Simulation summary

| compound | system | functional | remark | energy relative to the bulk rutile (P42/mnm) phase without strain [meV per cation] | energy of the equally strained crystal that it was cut from relative to the bulk rutile (P42/mnm) phase without strain [meV per cation] |
|---|---|---|---|---|---|
| free-standing brookite TiO<sub>2</sub>(100) slab with 6 cation layers | indices based on a 9.2 × 5.4 × 5.1 Å unit cell, +2% in-plane biaxial strain, no adsorbates | one-shot HSE06 on r²SCAN+rVV10 orbitals and geometries | not checked against measurements; these methods wrongly put other TiO2 phases below rutile | 226.6 | -15.3 |